DFT results

- cubic Rh (rhodium) (Fm-3m), cleavage fracture along a (111) sheet of N_i defects, nitrogen sheet concentration 4.0/nm², equivalent to 1 in every 4 primitive planar cells, neutral supercell, split at an interlayer distance of 2.19 Å: r2SCAN (remark: not checked against measurements) change in the rigid work of separation per N atom (from the pure crystal's) -1.81 eV, peak traction (in rigid separation) 28.6 GPa, relative change in the peak traction (from the pure crystal's) -17.2 %
- hexagonal AlN (aluminum nitride) (P63mc), cleavage fracture along a (10-10) sheet of N_i defects, wurtzite phase, N areal density 1.62 nm⁻², i.e. 1 per 4 in-plane primitive cells, neutral supercell, interlayer spacing of 1.79 Å at the cut, mixed Al and N termination on each side: PBEsol on rescaled r²SCAN geometries (remark: not checked against measurements) change in the rigid work of separation per N atom (from the pure crystal's) -0.10 eV, peak traction (in rigid separation, estimated at r2SCAN's peak opening) 42.2 GPa, relative change in the peak traction (from the pure crystal's, estimated at r2SCAN's peak opening) 0.2 %
- cubic Al (aluminum) (Fm-3m), cleavage fracture along a (111) sheet of N_i defects, nitrogen sheet concentration 3.63/nm², equivalent to 1 in every 4 primitive planar cells, neutral supercell, split at an interlayer distance of 2.30 Å: r2SCAN (remark: not checked against measurements) change in the rigid work of separation per N atom (from the pure crystal's) -0.32 eV, peak traction (in rigid separation) 14.4 GPa, relative change in the peak traction (from the pure crystal's) 5.5 %